First-principles data

crystal, system, functional, remark, result
H-terminated Si(100)-(2×1) (one H per dimer atom), "etch step H2O2(g) → H2O (near the surface, with no covalent bond to it) + O (on the site's neighbour Si and a further Si), with the surface's Si-Si parted (the first reaction of H2O2 near the C-Si back bond of (*Si)2(*SiH)CH; C in place of the reacting Si atom), 1.18 nm² slab model", r2SCAN+rVV10, this method missed its lab check on barriers; another bond may react more easily, activation energy Ea with respect to the adsorbed reactant state 0.53 eV; barrier height relative to the separated reactants 0.13 eV; activation energy of the reverse reaction 5.77 eV; overall activation barrier ΔE‡ (largest uphill difference between any state and a subsequent one) 0.53 eV
α-AlF₃(11-20), "ligand transfer F* + Hhfac → hfac* + HF, which hands hfac to a top Al atom (originally bonded to 5 F), A = 1.39 nm² per surface cell", RPBE//r2SCAN+rVV10, r2SCAN+rVV10 missed its lab check on barriers, energy barrier from the adsorbed state 1.25 eV; TS energy relative to separated reactants 0.97 eV; reverse barrier height referenced to the adsorbed products 0.37 eV
bare monoclinic HfO₂(-111), "reaction SiCl3* → SiCl2* + Cl* (further dissociation; following Si2Cl6 → SiCl3* + SiCl3*; the grafted Si is bonded to one O of the surface; SiCl3 = trichlorosilyl), lateral cell area of 1.31 nm²", ωB97M-V//r2SCAN+rVV10, not checked against measurements, activation energy barrier (Ea) 0.83 eV; reverse reaction barrier 0.85 eV
otherwise clean GaAs(110), "reaction H* + H* → H2(g) (recombinative desorption) at two bonded surface atoms (Al-H and As-H), 1.35 nm² cell", r2SCAN+rVV10, this method missed its lab check on barriers; a higher saddle may lie on the way, "activation energy barrier (Ea) 1.23 eV; Eb,rev referenced to the adsorbed products 1.04 eV"
α-cristobalite SiO₂(101) with a single-silanol surface concentration of 4.9 × 10¹⁴ cm⁻², "reaction O-SiH2I* + OH → O-SiHI* + H2O (hydrogen abstraction by a radical; following O-H* + SiH2I2 → O-SiH2I* + HI; the grafted Si is bonded to one O of the surface), lateral cell size 1.63 nm²", r2SCAN+rVV10, not checked against measurements; a lower path may exist; depends by tenths of an eV on whether the radical is hydrogen-bonded; depends on whether the radical takes a hydrogen bond; the saddle may be that of another motion, "reaction barrier with respect to the adsorbed initial state 0.22 eV; ETS relative to the separated reactants -0.19 eV; reverse activation barrier Ea,r with respect to the adsorbed products 1.66 eV; overall barrier Eb (biggest climb from any state to a downstream state, up to and including desorption) 0.55 eV"
"diamond(111) fully capped with H (one H per top C, 1.0 ML)", "etch step (*C)3CH + CH3(g) → (*C)3C• + CH4(g) (CH3• taking H), 0.88 nm² slab model", HSE06-D3(BJ)//r2SCAN+rVV10 with a ωB97M-V cluster correction, r2SCAN+rVV10 missed its lab check on barriers; semilocal DFT tends to lower or remove radicals' barriers, activation energy Ea with respect to the adsorbed reactant state 0.54 eV; barrier height relative to the separated reactants 0.43 eV; reverse activation barrier with respect to the adsorbed final state 0.80 eV
otherwise uncovered (110) surface of AlAs, "reaction In(CH3)2* → InCH3* + CH3* (decomposition of an adsorbed fragment; the group's CH3 moves to a surface Al atom that is three or more bonds from its site, and its In atom bonds to a surface As atom that is two bonds from its site) at two bonded surface atoms (Al-CH3 and As-In(CH3)2), lateral cell area of 1.36 nm²", ωB97M-V//r2SCAN+rVV10, r2SCAN+rVV10 missed its lab check on barriers, activation energy barrier (Ea) 0.37 eV; reverse reaction barrier 0.15 eV
bare Ti-terminated TiN(111), "etch step HF(g) → F (on 3 Ti) + H (on 3 Ti) (HF breaking its H-F bond), A = 0.93 nm² per surface cell", r2SCAN+rVV10, not checked against measurements; its electronic state is in doubt; r2SCAN+rVV10's magnetism here may be an artefact, "energy barrier from the adsorbed state 0.01 eV; TS energy relative to separated reactants -0.55 eV; Ea,rev 3.23 eV"
bare Ta(110), "reaction O2 → O* + O* (dissociative adsorption), 1.23 nm² cell", r2SCAN+rVV10, this method missed its lab check on barriers; no saddle was found, barrier height with respect to the start of the path 0.00 eV
"hydroxylated wurtzite ZnO(0001), OH_br density = 5.6 nm⁻² (br = bridging)", "reaction O-InMe(dmp)* + H2O → O-In(OH)(dmp)* + CH4 (co-reactant's ligand exchange; following O-H* + InMe2(dmp) → O-InMe(dmp)* + CH4; the grafted In is bonded to one O and one OH of the surface; dmp = 3-dimethylaminopropyl), lateral cell area of 1.08 nm²", HSE06-D3(BJ)//r2SCAN+rVV10, r2SCAN+rVV10 missed its lab check on barriers; a higher saddle may lie on the way; other bonds change too; the polar slab has an unscreened field; the reference surface relaxed to a lower form, "energy barrier measured from the adsorbed state 1.56 eV; transition state energy with respect to the isolated reactants 0.54 eV; Eb,rev referenced to the adsorbed products 1.06 eV; max(Ej − Ei) over all states i and later states j of the reaction path, including the desorbed state 1.56 eV"
"clean Ge(111)-2x2, adatom model", "reaction H2Se(g) → SeH* + H* (dissociative adsorption; SeH goes to the Ge adatom and H to the Ge rest atom) at an adatom and the nearest rest atom (bare Ge and bare Ge), lateral cell area of 1.66 nm²", r2SCAN+rVV10, this method missed its lab check on barriers, "energy barrier measured from the adsorbed state 0.06 eV; transition state energy with respect to the isolated reactants -0.29 eV; reverse reaction barrier 1.08 eV; Ea,overall (largest energy increase from any state to a later one) 0.06 eV"
bare (111)B face of GaAs reconstructed with 2×2 periodicity, "reaction Zn(CH3)2(g) → ZnCH3* + CH3* (dissociative adsorption) at two atoms of one trimer (bare As and bare As), lateral cell area of 1.66 nm²", r2SCAN+rVV10, this method missed its lab check on barriers, "energy barrier measured from the adsorbed state 0.84 eV; transition state energy with respect to the isolated reactants 0.47 eV; reverse reaction barrier 1.33 eV; Ea,overall (largest energy increase from any state to a later one) 0.84 eV"
hydroxylated m-ZrO₂(-111) (4.5 bridging OH nm⁻²), "reaction O-Zr(C5H5)(NMe2)2* → O-ZrH(C5H5)(NMe2)* + MeN=CH2 (β-hydride elimination; following O-H* + ZrCp(NMe2)3 → O-Zr(C5H5)(NMe2)2* + HNMe2; the grafted Zr is bonded to two O of the surface), lateral cell area of 1.33 nm²", HSE06-D3(BJ)//r2SCAN+rVV10, not checked against measurements; a lower path may exist; the saddle may be that of another motion, "activation energy barrier (Ea) 2.33 eV; Eb,rev referenced to the adsorbed products 1.43 eV"
bare zinc-blende ZnS(110), "etch step Br2(g) → Br (on 1 S) + Br (on 2 Zn) (Br2 breaking its Br-Br bond), A = 1.22 nm² per surface cell", HSE06-D3(BJ)//r2SCAN+rVV10, not checked against measurements; a lower path may exist, "energy barrier from the adsorbed state 0.31 eV; TS energy relative to separated reactants -0.54 eV; Ea,rev 0.04 eV"
"Si₀.₅Ge₀.₅(100)-(2×1) surface, each dimer atom capped by one Cl", "etch step (*Si)SiCl3 + Cl(g) → *Si• + SiCl4(g) (Cl• breaking the last Si-Si back bond; once the site has reacted with 2 Cl2), Si site starting with three Si–Cl bonds (2.05, 2.06, 2.06 Å) and one Si–Si bond (2.46 Å), 1.22 nm² periodic cell", HSE06-D3(BJ)//r2SCAN+rVV10, this method missed its lab check on barriers; includes the strain of a crowded layer; one random arrangement of the alloy; semilocal DFT tends to lower or remove radicals' barriers, energy barrier from the adsorbed state 0.55 eV; reverse barrier height referenced to the adsorbed products 4.37 eV
β-ZrF₄(100) slab with one ZrF₄ unit added, "ligand transfer F* + HBr → Br* + HF, which hands Br to the added Zr atom (originally bonded to 6 F), A = 1.54 nm² per surface cell", ωB97M-V//r2SCAN+rVV10, r2SCAN+rVV10 missed its lab check on barriers, energy barrier from the adsorbed state 0.43 eV; TS energy relative to separated reactants 0.02 eV; reverse barrier height referenced to the adsorbed products 0.27 eV